[HSE06-D3(BJ) on r²SCAN+rVV10 geometries] a parallel bilayer of WSe2 midway between AbA BcB and AbA CaC stacking, under a vertical pressure of 0.5 GPa, sites lettered from the bottom, anions in capitals (remark: not checked against measurements; sensitive to the layer spacing, which this method didn't relax): enthalpy relative to AbA BcB stacking = 31.80 meV per unit cell